When Sc2RuIr [Fm-3m] is calculated with DFT (LDA) (remark: doubtful: it includes the strain energy of another functional's geometry), the ΔHf is -0.82 eV/atom.